Calculated properties

Crystal; Case; Method; Remark; In 3d5/2 chemical shift referenced to the substrate's own In 3d5/2 line [eV]; Initial-state component of the In 3d5/2 binding energy shift with respect to the substrate line [eV]; Final-state (screening) contribution to the In 3d5/2 binding energy shift from the substrate line [eV]
(111)-oriented bixbyite In2O3 with a bare surface; "surface In atom (bonded to 5 O, and to F of the adsorbate; 0.9 Å below the adsorbate-free surface's top heavy atom; one of 2 alike) beside reacted SiF4 (split into F3Si (on O) and F (on In)), coverage 0.56 per nm²"; r2SCAN ΔSCF on r2SCAN+rVV10 geometries; "its lab check passed, but had no case like this; other products may be lower"; 0.30; 0.07; 0.23